First-principles data

Formula	Space group	Functional	Result
monoclinic Ac2MgHfS6	P2_1/c, #14	DFT-r2SCAN	electronic contribution to the dielectric constant from r2SCAN 6.36
tetragonal Co8Al7	I4/mmm, #139	DFT-r2SCAN	elastic shear modulus 109 GPa; elastic modulus 272 GPa
IrGe4	P3121	DFT-r2SCAN	volume per atom 17.5 Å^3/atom
orthorhombic Hf2CuZnGe2	Immm, #71	DFT-r2SCAN	ρ_calc 10.72 g/cm³; E_hull (compound itself excluded from the hull) -21 meV atom⁻¹; E_coh per atom 4.84 eV/atom; density of states at the Fermi energy 0.23 per eV per atom
tetragonal YZrCN	P4/mmm, #123	DFT-r2SCAN	ρ_calc 6.18 g/cm³; E_hull (compound itself excluded from the hull) 105 meV atom⁻¹; E_coh per atom 6.93 eV/atom; density of states at the Fermi energy 0.07 per eV per atom
monoclinic Sc15Ru8IrPt7Si	Cm, #8	DFT-PBEsol	bulk elastic modulus 168 GPa
tetragonal Ag8NbP7N16	P-4, #81	r2SCANh	formation energy -0.22 eV/atom
DyRuSi2	P21/m	DFT-r2SCAN	bulk elastic modulus 142 GPa